First-principles data

- N2 Nb1 Zr1 (space group No. 166): PBE average volume per atom 11.4 Å³ per atom
- high quartz (SiO2): MACE-MPA-0 (machine-learned potential) ΔE (vs. I4/mmm phase) 3.00 meV/atom
- ordered Sn1.5Ge0.5C (space group No. 44): PBEsol average volume per atom 19.4 Å³ per atom
- ordered GeSe0.25Te0.75 (space group No. 12): LDA formation enthalpy -0.15 eV per atom
- Mo1 Ru1 Ta1 W1 (space group No. 216), (001) in-plane biaxial strain of +2%: AM05 average volume per atom 15.7 Å³ per atom
- rhombohedral Bi2Te3: r2SCAN a-axis length 4.437 Å, lattice constant c 29.70 Å, density 7.879 g cm⁻³, avg. NN distance rNN 3.137 Å [expt.: a = 4.35, c = 30.3 Å (Sb2Te3 type), density 7.85 g/cm³ (rhombohedral)]
- ordered Zr0.5Ti0.5O2 (space group No. 51), -0.75% strain applied along the [010] axis: rigid-ion Morse (force field) average volume per atom 12.9 Å³ per atom
- O6 Pb2 Ti1 Zr1 (space group No. 25), (001) in-plane biaxial strain of +1.2%: PBE strain energy Es 1.353 meV/atom, mean biaxial stress (tension positive) 1.363 GPa